DFT results

Task: estimate the r²SCAN result for Al interstitial in a-La2Si2O7 (in charge state +2, E_F = (E_VBM + E_CBM)/2, averaged over the most favourable site per cell) (remark: not checked against measurements; a learned potential made the glass; charge or spin leaves the guest in some cells).
Answer: incorporation energy with respect to bulk Al -1.58 eV and incorporation energy relative to an isolated Al atom -5.17 eV

Task: estimate the DD-RSH-CAM result for B replacing Ti (B_{Ti}) in rhombohedral BTO (remark: this charge state isn't settled).
Answer: nearest-neighbour distance d_NN of B (neighbour: O), charge +3 1.41 angstrom, off-center displacement of B (charge state +3) 0.85 angstrom, nearest-neighbour distance d_NN of B (neighbour: O), charge +2 1.41 angstrom, off-center displacement of B (charge state +2) 0.78 angstrom, nearest-neighbour distance d_NN of B (neighbour: O), charge -1 1.38 angstrom and off-center displacement of B (charge state -1) 1.04 angstrom

Task: estimate the RPBE + harmonic transition-state theory on rescaled r2SCAN geometries and vibrations result for O migration by the interstitial mechanism in NiAl (Pm-3m) (under 1 bar each of H2O and H2, as if the solution stayed dilute and no compound formed) (remark: not checked against measurements; rough, as the barrier is comparable to kT).
Answer: base-10 logarithm of the permeability in atoms per meter per second at 100 °C -7.4, base-10 logarithm of the permeability in atoms per meter per second at 400 °C 4.9 and base-10 logarithm of the permeability in atoms per meter per second at 800 °C 10.8

Task: estimate the transition-state theory on r2SCAN+rVV10 result for Mo(CO)6 adsorbed on (101) face of α-cristobalite (SiO2) bearing 4.9 chlorine atoms per square nanometer (1.63 nm² supercell) (remark: not checked against measurements).
Answer: log10 of the rate coefficient for molecular desorption in s⁻¹ at 150 °C 12.5